* HfZrTiN3 (space group P-6m2), -0.5% biaxial strain in the (0001) plane: PBE lattice parameter a 3.089 Å, c-axis lattice parameter 16.11 Å, calculated density 8.976 g/cm^3, ⟨dNN⟩ 2.217 Å, smallest first-neighbour distance of titanium 2.185 Å, longest Ti bond length in the first coordination shell 2.191 Å
* Lu2Mn21C6 (space group Fm-3m): PBE lattice parameter a 10.62 Å
* ordered AgAl0.5Ga0.5Se2 (space group I-4): PBE lattice parameter a 6.039 Å, c-axis lattice parameter 11.19 Å, calculated density 5.115 g/cm^3, ⟨dNN⟩ 2.492 Å
* ordered Sn0.5Si0.5C (space group P3m1): PBEsol lattice parameter a 3.320 Å, c-axis lattice parameter 16.41 Å, calculated density 5.431 g/cm^3, ⟨dNN⟩ 1.965 Å, smallest first-neighbour distance of tin 2.095 Å, longest Sn bond length in the first coordination shell 2.199 Å
* ScPb2PS6 (space group Fm-3m), at 8 GPa: PBEsol lattice parameter a 9.088 Å, calculated density 6.041 g/cm^3, ⟨dNN⟩ 2.393 Å, smallest first-neighbour distance of scandium 2.385 Å, longest Sc bond length in the first coordination shell 2.385 Å, volume change -8.376 %
* Y2HfGeO7 (space group Cm), at 10 GPa: r2SCAN lattice parameter a 25.35 Å, b 3.530 Å, c-axis lattice parameter 5.701 Å, calculated density 7.062 g/cm^3, ⟨dNN⟩ 1.952 Å, smallest first-neighbour distance of germanium 1.711 Å
* Au4SnSb (space group R3), at 8 GPa: r2SCAN lattice parameter a 5.454 Å, c-axis lattice parameter 13.56 Å, calculated density 14.66 g/cm^3, ⟨dNN⟩ 2.810 Å, smallest first-neighbour distance of antimony 2.827 Å, volume change -6.806 %
* MoTeO6 (space group Pmn21), -0.5% biaxial strain in the (010) plane: rev-vdW-DF2 lattice parameter a 3.761 Å, b 13.61 Å, c-axis lattice parameter 3.789 Å, calculated density 5.472 g/cm^3, ⟨dNN⟩ 1.842 Å, smallest first-neighbour distance of oxygen 1.685 Å